First-principles data

| compound | symmetry | case | theory | vacuum work function [eV] |
|---|---|---|---|---|
| MgCu2-type SrAl2 | Fd-3m | (211) surface | DFT-r2SCAN | 3.26 |
| actinium hafnium nitride (AcHf4N6) | No. 63 | (130) face | DFT-r2SCAN | 1.67 |